r²SCAN gives Fe₃CoSi₄ [#146] (+2.4% equibiaxial strain in (0001)) a density of states within about 0.2 eV of the Fermi level of 0.454 states/eV per atom, a spin polarisation near the Fermi level of -56.02 % and a largest spin moment on one atom of 1.262 μB.

r²SCAN gives V₂W₂Mo₃ [#12] (-2.25% equibiaxial strain in (001)) (remark: doubtful: the average over energy may be far from the value at the Fermi level itself, and can even change the other way) a density of states within about 0.2 eV of the Fermi level of 0.487 states/eV per atom.